First-principles data

W4Ta (R-3m, #166), +2% biaxial strain in the (11-20) plane, other dimensions held | HISS | density of states within about 0.2 eV of the Fermi level: 0.297 states/eV per atom | energy relative to the unstrained cell: 28.14 meV/atom | mean in-plane stress, positive in tension: 13.06 GPa
SnZnRhRu (F-43m, #216) | DFT (r2SCAN) | density of states within about 0.2 eV of the Fermi level: 0.286 states/eV per atom | mean Fermi velocity: 7.894 10⁵ m/s